| Compound | Space group | Case | Theory | Remark | Result |
|---|---|---|---|---|---|
| Zn on Al's site near the interface of amorphous Al2O3 on amorphous InGa3Zn2O8 | - | 1.5 Å into the amorphous Al2O3 from interface 1, at a site bonded to 4 O | TASK | one site in one model; one charge is only metastable; the glass itself may hold the carrier; the same calculation in HSE06 missed its lab check | 0/-1 CTL referenced to the VBM of amorphous InGa<sub>3</sub>Zn<sub>2</sub>O<sub>8</sub> -0.15 eV |
| otherwise H-covered Si(110) | - | band of the bend of SiH bonded to three Si (4 modes per cell) beside the reacting site before the step AsH3(g) → AsH2* + H* (at two bonded surface atoms (bare Si and bare Si)), 1.3 nm² cell | rev-vdW-DF2 | - | intensity-weighted band center in the harmonic approximation 603 cm-1 |
| the sublimation Ce2(OtBu)8(s) → Ce2(OtBu)8(g) | - | molecular crystal, space group P21/c, 2 formula units per primitive cell | rev-vdW-DF2 | this method missed its lab check on differences between like compounds | zero-point contribution to ΔH<sub>sub</sub> -2.1 kJ mol⁻¹ |
| amorphous ternary oxide containing indium and zinc in a mole ratio of 1 to 5 | - | In atom (neighbours O at 2.13, 2.15, 2.17 and 2.32 Å; H at 2.22 Å; nearest metal Zn at 2.79 Å; 2.15 Å from the defect) with the most spin in its sphere at an O vacancy holding one H (charge 0; as H on metal; the missing O was bonded to 2 In and 1 Zn; nearest metals Zn at 2.0 Å, In at 2.1 Å, In at 2.6 Å, Zn at 2.8 Å and Zn at 3.0 Å) | r2SCAN meta-GGA | a learned potential made the glass; it may ionize in a larger cell; this form is never the stable one in HSE06 | s-projected atomic spin population (PAW sphere) 0.078 electrons; p component of the local spin magnetization in the PAW sphere 0.060 electrons; atomic d spin population ρ<sub>d</sub> within the PAW radius 0.008 electrons |
| reaction MoCp(CO)2(NO)* → Mo(cyclo[CCHCHCHCH])(CO)2(NO)* + H* on Mo(110) precovered with 9.1 NH per nm² | - | slab area 1.75 × 10⁻¹⁴ cm² per cell | harmonic transition-state theory on RPBE//rev-vdW-DF2 | the layer has a lower arrangement that the search missed; the barrier may be too high, as the path starts above the reactants' lowest state; may be too fast, as any rise to the separated fragments isn't counted | log10 k<sub>fwd</sub> (s⁻¹) at 200 °C -10.6; log10 k<sub>fwd</sub> (s⁻¹) at 300 °C -6.4; log10 k<sub>fwd</sub> (s⁻¹) at 400 °C -3.4; log10 of the probability of reaction per impinging gas molecule at 300 °C, provided the layer does not block it -8.6 |
| monoclinic (P21/c) HfO2 with La on 6.25% of the cation sites and compensating vacancies on 1.56% of the O sites, with the dopants filling adjacent cation planes in turn, normal to the polar phase's b axis | - | stress-free, Hf30La2O63 cell | DFT-LDA | not checked against measurements | average high-frequency dielectric constant ε<sub>∞</sub> 4.99 |
| freestanding (-111)-oriented monoclinic ZrO<sub>2</sub> (P21/c) thin film with a thickness of 6 cation layers | - | clean film with 2 Ga on the Zr sublattice and 1 O vacancy per cell (A = 44 Å²), Ga in the center layers | one-shot HSE06 on r2SCAN+rVV10 orbitals and geometries | not checked against measurements | Ga incorporation energy per Ga (β-Ga<sub>2</sub>O<sub>3</sub> in, monoclinic ZrO<sub>2</sub> out) 1.251 eV per Ga |
| single tin atom on the (0001) face of titanium | - | - | DFT (PBEsol) | the program warned about an electronic state | minimum adatom–Ti distance at the TS of the lowest-barrier hop 2.63 angstrom; elevation above the unadsorbed surface's outermost atom at the activated state of the easiest hop 2.12 angstrom; magnitude of the adatom's Hirshfeld magnetic moment (spin only) at the easiest hop's transition state 0.02 μB |
| orthorhombic ZrPbO<sub>3</sub> | - | Ag<sub>Zr</sub> defect, μ<sub>i</sub> = μ<sub>i</sub>(pure element) for every species | rev-vdW-DF2 with HSE06 band edges | not checked against measurements | formation energy with the Fermi level at midgap 9.19 eV; energetically most favorable charge state, Fermi level halfway between VBM and CBM -3 e |
| H<sub>3</sub>PO<sub>4</sub>-mediated Si–N bond cleavage in the SiF<sub>3</sub>-NHSi(NH<sub>2</sub>)<sub>3</sub> cluster model of SiN_x in water | - | 3 additional explicit water molecules, 1 M etchant, associative mechanism, second alternative to the lowest pathway found | PBE0-D3(BJ)/SMD//B3LYP-D4 | this method missed its lab check; ωB97M-V's Si-N barriers are far below those from measured etch rates | Gibbs energy of activation at 25 °C taken as the largest increase from the reactants or any preceding minimum 44.7 kJ mol⁻¹ |
| reaction Hf(N(CH3)2)* → Hf(CH3NCH2)* + H* on Si-terminated HfSi(210) (axes b < c < a) | - | - | r2SCAN+rVV10//rev-vdW-DF2 | this method puts whole depositions too far uphill | ΔE<sub>rxn</sub> (species adsorbed separately) 0.22 eV |
| hexagonal Al<sub>3</sub>Zr<sub>4</sub> | P6/mmm, no. 191 | randomly distributed substitutional Zr on Al sites, concentration 14% on the aluminum sublattice, 6.2 per 100 sites overall | DFT (PBEsol) | - | shortest Al–Al distance 2.61 angstrom; minimum Al–Zr nearest-neighbor distance 2.71 angstrom; shortest Zr–Zr distance 2.53 angstrom |
| interstitial B in a stack of amorphous HfO2 and amorphous SiO2 between TiN(001) electrodes with 1.7 more O per nm² | - | 1.5 Å from the electrode's outer plane at interface 1 (with the amorphous HfO2), 8.6×10¹³ per cm² | HSE06 hybrid DFT | one site in one model; includes a wider rearrangement of the stack; only its sign was checked against measurements | electron Schottky barrier shift (positive if the effective work function rises) -0.49 eV |
| F-covered Rh(111) at a coverage of 12.1 F atoms/nm², starting from the clean surface | - | reaction 1/2 F2(g) → F(surface), periodic surface cell, 0.75 nm² in area | RPBE//r2SCAN+rVV10 | r2SCAN+rVV10 missed its lab check; a rebuilt layer, which a real surface needn't reach; r2SCAN+rVV10's magnetism here may be an artefact | mean energy of reaction for building up this coverage from zero -1.95 eV; ΔE<sub>r</sub> averaged over the coverage interval starting at 8.0 nm⁻² and ending at this coverage -1.64 eV |
| zircon-type HfSiO<sub>4</sub> | - | Sn<sub>Hf</sub> defect, charge +1, spin 1/2, about C1 symmetry, nucleus: O with 1 Si at 1.66 Å and 1 Hf at 2.12 Å, with the most spin | r2SCAN on HSE06 geometries | - | eQV_zz/h at the ¹⁷O nucleus -7.88 MHz; net spin within the atom's Voronoi cell 0.498 electrons |
| bare AlN(10-10) | - | N atom (in C4H12N2Sn; bonded to 2 C and Sn, and to Al of the surface) of reacted Sn(NMe2)4 (split into C4H12N2Sn (on Al and N), C2H6N (on Al and N) and C2H6N (on Al)), coverage 0.59 per nm² | r2SCAN on r2SCAN+rVV10 geometries | other products may be lower | ground-state Bader charge of N -1.39 e; Bader atomic charge q(N) in the core-hole final state, hole charge counted -1.28 e; Bader electrons gained by the adsorbate upon core-hole creation (overestimates the charge transfer) 0.19 |
| surface step AlH(CH<sub>3</sub>)<sub>2</sub>(ads) → AlH(CH<sub>3</sub>)(ads) + CH<sub>3</sub>(ads) on Al/Ni-terminated NiAl(110) with a preadsorbed Cp coverage of 2.4 nm⁻² | - | slab area 1.64 × 10⁻¹⁴ cm² per cell | harmonic transition-state theory on r2SCAN+rVV10//rev-vdW-DF2 | the same calculation in rev-vdW-DF2 missed its lab check on clean surfaces' barriers; the layer rearranges into a higher form than its reference, and a lower one may exist; the search may have missed a lower arrangement of the layer | log10 k<sub>fwd</sub> (s⁻¹) at 200 °C 6.1; log10 k<sub>fwd</sub> (s⁻¹) at 300 °C 7.3; log10 k<sub>fwd</sub> (s⁻¹) at 400 °C 8.1 |
| C on Ga's site with added H near the interface of Al2O3 on GaN(0001) | - | Ga-face GaN(0001)/Al<sub>2</sub>O<sub>3</sub>, interface no. 1, 1.3 Å on the GaN side | r2SCAN meta-GGA | one site in one model; the passivant doesn't stay bonded at the defect; its depth differs with its charge; the same calculation in HSE06 missed its lab check | ε(+2/0) − E<sub>VBM</sub>, GaN 1.18 eV |
| cubic Al<sub>8</sub>SbAs<sub>7</sub> | F-43m, no. 216 | Si<sub>i</sub> defect, atomically ordered alloy, growth limit most favourable to defect formation, silicon chemical potential of 0 eV measured from the element | r2SCAN with HSE06 band edges | a lower state may be missing; an unsure finite-size correction; not checked against measurements | ΔE<sub>f</sub>(q = +4) with the Fermi energy at the VBM 2.00 eV; ΔE<sub>f</sub>(q = +3) with the Fermi energy at the VBM 2.27 eV |
| amorphous phase of InGaZnO<sub>4</sub> | - | reaction In-O + H2S → In-SH + H-O of one molecule with one In-O bond, at one 2.07 Å bond picked for a low transition state and for a low product, with the attacked In bonded to 5 O, and the leaving O to 1 Zn, 2 Ga and 1 In at angles of 93°, 117° and 129° to the bond, in the product | r2SCAN+rVV10 | a learned potential made the glass; other bonds change too; the molecule splits at another bond first; the attacked bond doesn't fully break | Bader effective charge of the In being attacked 1.90 e; Bader charge of the leaving oxygen -1.32 e; net atomic charge of the molecule's S from Bader analysis -0.47 e; Bader charge q(H) of the transferred atom 0.65 e |
| the gas-phase ion-pair formation e⁻ + Mn(EtCp)(OH) → Mn(OH)⁺ + EtCp⁻ + e⁻ | - | - | ωB97M-V//ωB97X-D3(BJ) | not checked against measurements | minimum energy thermochemically required for the reaction at 0 K 8.97 eV |
| Ga<sub>2</sub>O<sub>3</sub> (amorphous) | - | O atom (bonded to 4 Ga at 1.86 to 2.34 Å), sample 5, generated by quenching, no defect introduced | LAK on r2SCAN geometries | such values missed their lab check; a learned potential made the glass | ¹⁷O quadrupole coupling C_Q (eQV_zz/h) -2.44 MHz |
| P-doped amorphous SiO2 (PSG) with eight Si atoms for every P atom (simulation cell Si<sub>32</sub>P<sub>4</sub>O<sub>74</sub>) | - | reaction P-O + CH3OH → P-OCH3 + H-O of one molecule with one P-O bond, for cleavage of one typical 1.56 Å bond between the P under attack (bound to 4 O) and the departing O (bound to 1 P and 1 Si, bond angle 124°) | PBE0-D3(BJ) on r2SCAN+rVV10 geometries | not checked against measurements; the glass is a bond-switching model | energy of the pre-reaction complex relative to the gas-phase molecule and the bare glass 0.11 eV |
| fluorinated rutile SnO2(110), with 4.7 terminal F and 4.7 bridging F per nm² | - | band of the symmetric Sn-F stretch of F bonded to two Sn (6 modes per cell), computational cell 1.3 nm² in area | rev-vdW-DF2 | such values missed their lab check in r2SCAN+rVV10 | intensity-weighted band center in the harmonic approximation 447 cm-1 |